| compound | symmetry | theory | wavenumber of the most intense infrared band [cm⁻¹] | absolute infrared intensity of the most intense band [km/mol] | sum of infrared (IR) band intensities [km/mol] | highest polar LO phonon frequency [cm⁻¹] |
|---|---|---|---|---|---|---|
| terbium chromate(V) (TbCrO4) | I4_122 | r2SCAN+U and HSE06 | 760 | 2177 | 5765 | 947 |
| Ba5Bi2O10 | Cc | r2SCAN meta-GGA | 250 | 1196 | 10644 | 630 |
| BaSrTeS | R3m | r2SCAN+rVV10 and r2SCAN | 159 | 579 | 1085 | 237 |
| Mg2CdO3 | P-3m1 | r2SCAN meta-GGA | 344 | 1988 | 3766 | 647 |
| SrBiNbO6 | P-31c | r2SCAN meta-GGA | 233 | 3144 | 8922 | 644 |
| Zn2GeF8 | C2/m | r2SCAN meta-GGA | 593 | 485 | 2707 | 677 |
| strontium indium oxide (SrIn2O4) | Fd-3m | r2SCAN meta-GGA | 338 | 3142 | 4077 | 561 |
| Zn(NH3)CO3 | Pna2_1 | r2SCAN+rVV10 and r2SCAN | 1410 | 956 | 4888 | 3499 |
| Li2Mg2Si4O11 | P-1 | r2SCAN meta-GGA | 987 | 1503 | 12527 | 1176 |
| STAS (Sr3Al3TaSi2O14) | - | r2SCAN meta-GGA | 732 | 2506 | 17145 | 1050 |
| ZnAl2Te3Se | P1 | r2SCAN+rVV10 and r2SCAN | 282 | 460 | 1887 | 361 |
| LaSiO3F | P-62c | r2SCAN meta-GGA | 1032 | 1082 | 4135 | 1142 |
| Ag2BeSnS4 | I-4 | r2SCAN meta-GGA | 504 | 1173 | 2809 | 532 |
| vanadium trifluoride oxide (VOF3) | P2_1/c | r2SCAN+rVV10 and r2SCAN | 502 | 389 | 1614 | 1148 |
| Cd2P3I | C2/c | r2SCAN meta-GGA | 257 | 116 | 741 | 438 |
| CsGaS2-mC16 | - | r2SCAN+rVV10 and r2SCAN | 283 | 517 | 884 | 381 |